{"compound": "tetragonal perovskite strontium stannate", "system": "-3% equibiaxial strain in (100)", "method": "r2SCAN meta-GGA", "CBM effective mass [m₀]": 0.31}
{"compound": "AlGaN₂", "space_group": "P3m1", "method": "DFT (PBE)", "CBM effective mass [m₀]": 0.23}
{"compound": "potassium hexafluoroantimonate", "space_group": "P4₂/mcm", "system": "at a pressure of 10 GPa", "method": "DFT (PBEsol)", "CBM effective mass [m₀]": 0.85}
{"compound": "SnMg₂GeN₄", "space_group": "Pc", "method": "GLLB-SC", "CBM effective mass [m₀]": 0.25}